Calculations on (CO2)2(SO3) [C2] with r2SCAN+rVV10 yield a calculated density of 1.99 g/cm^3, an energy relative to competing phases of 41 meV/atom and an E_coh per atom of 5.10 eV/atom. With r2SCAN+rVV10, we obtain for Ag16Cd7Mn2Sn7Te24S6I2 [Cm] a calculated density of 5.77 g/cm^3, an energy relative to competing phases of 85 meV/atom and an E_coh per atom of 2.95 eV/atom. With LDA, we obtain for NaTa7Sn2C6 [R3m] a calculated density of 12.45 g/cm^3, an energy relative to competing phases of 38 meV/atom and a N(EF) of 0.37 per eV per atom. Calculations on full-Heusler Fe2NbAl with r2SCAN yield a calculated density of 7.60 g/cm^3, an energy relative to competing phases of 21 meV/atom and an E_coh per atom of 5.05 eV/atom.